With PET-OMat-S (machine-learned potential), we obtain for Ga$_{3}$AlSb$_{4}$ (#215) a compression modulus of 47 GPa.
With DFT (PBE), we obtain for Zr incorporated on the Ta sublattice in NbTaK$_{2}$O$_{6}$ (#123) (1 in 4) a calculated max. energy gap near E$_{F}$ of 1.539 eV and a calculated energy gap between occupied and unoccupied states of 0.000 eV. Measurements on undoped KTa0.5Nb0.5O3 (alloy) find a band gap of 3.6 eV.
Calculations on Pd incorporated on the Ni sublattice in NiPtSi$_{2}$ (#31) (1 in 8) with PET-OMat-S (machine-learned potential) yield a substitution energy of -0.2 eV.
Calculations on a (110) slab of AlInSc$_{3}$N$_{5}$ (#107) (8.8 Å film) with DFT (LDA) yield an E$_{surf}$ of 1.2 J/m2.